| compound | space group | case | method | remark | result |
|---|---|---|---|---|---|
| AgNi₂VS₄ | P4̄2m, No. 111 | biaxial ε_∥ = +1%, (001) plane | PBEsol+DMFT | - | largest long-lived d-shell local moment in the paramagnetic state 0.426 μ_B; max. instantaneous d moment 1.767 μ_B; mass enhancement m*/m 1.878 |
| Cr₄CoNiB₄ | Pmmm, No. 47 | biaxially strained by +2% in the (100) plane, cell otherwise fixed | PBEsol+DMFT | - | largest long-lived d-shell local moment in the paramagnetic state 0.263 μ_B; max. instantaneous d moment 1.971 μ_B; mass enhancement m*/m 1.341 |
| ScRhSnAl₄ | P4/mmm, No. 123 | biaxial ε_∥ = -1%, (100) plane | PBEsol+DMFT | - | largest long-lived d-shell local moment in the paramagnetic state 0.000 μ_B; max. instantaneous d moment 1.089 μ_B; mass enhancement m*/m 1.009 |
| Mn₂Pd₃Ge | P3̄m1, No. 164 | under 6 GPa | PBEsol+DMFT | - | largest long-lived d-shell local moment in the paramagnetic state 3.925 μ_B; max. instantaneous d moment 4.010 μ_B |
| MgPd₂O₃ | C2/m, No. 12 | cell parameters taken from MgNi₂O₃ | PBEsol+DMFT | - | largest long-lived d-shell local moment in the paramagnetic state 1.419 μ_B; max. instantaneous d moment 1.604 μ_B |
| Mg₂CrN₃ | C2/c, No. 15 | - | PBEsol+DMFT | - | largest long-lived d-shell local moment in the paramagnetic state 1.022 μ_B; max. instantaneous d moment 1.925 μ_B; mass enhancement m*/m 3.336 |
| SiPd₂ | I4/mmm, No. 139 | +3.38% [100]/[001] shear strain | PBEsol+DMFT | - | largest long-lived d-shell local moment in the paramagnetic state 0.000 μ_B; max. instantaneous d moment 0.716 μ_B; mass enhancement m*/m 1.020 |
| La₂PdCuO₆ | R3̄, No. 148 | - | PBEsol+DMFT | - | largest long-lived d-shell local moment in the paramagnetic state 0.808 μ_B; max. instantaneous d moment 1.116 μ_B |
| Cr₄Al₁₁ | P1̄, No. 2 | uniaxially strained by +3.6% along [100] | PBEsol+DMFT | - | largest long-lived d-shell local moment in the paramagnetic state 1.723 μ_B; max. instantaneous d moment 2.568 μ_B |
| Mn₄CoPtNi₄ | P4/m, No. 83 | biaxial ε_∥ = +1%, (001) plane | PBEsol+DMFT | not the ground state | largest long-lived d-shell local moment in the paramagnetic state 3.411 μ_B; max. instantaneous d moment 3.601 μ_B |
| Co₄Cu₃ | I4/mmm, No. 139 | uniaxially strained by -2% along [100] | PBEsol+DMFT | - | largest long-lived d-shell local moment in the paramagnetic state 0.808 μ_B; max. instantaneous d moment 1.604 μ_B; mass enhancement m*/m 2.314 |
| WCo₃ | R3̄m, No. 166 | - | PBEsol+DMFT | - | largest long-lived d-shell local moment in the paramagnetic state 0.243 μ_B; max. instantaneous d moment 1.464 μ_B; mass enhancement m*/m 1.500 |
| TaCo₇ | Fm3̄m, No. 225 | - | PBEsol+DMFT | - | largest long-lived d-shell local moment in the paramagnetic state 0.807 μ_B; max. instantaneous d moment 1.668 μ_B; mass enhancement m*/m 1.930 |
| TiWCSi | R3m, No. 160 | biaxial ε_∥ = +1.2%, (0001) plane | PBEsol+DMFT | - | largest long-lived d-shell local moment in the paramagnetic state 0.121 μ_B; max. instantaneous d moment 1.568 μ_B; mass enhancement m*/m 1.067 |
| V₈N | P4₂/mnm, No. 136 | - | PBEsol+DMFT | - | largest long-lived d-shell local moment in the paramagnetic state 0.234 μ_B; max. instantaneous d moment 1.897 μ_B; mass enhancement m*/m 1.332 |
| TiPd₂Co | P4/mmm, No. 123 | cell parameters taken from HfPd₂Co | PBEsol+DMFT | - | largest long-lived d-shell local moment in the paramagnetic state 0.854 μ_B; max. instantaneous d moment 1.623 μ_B; mass enhancement m*/m 2.321 |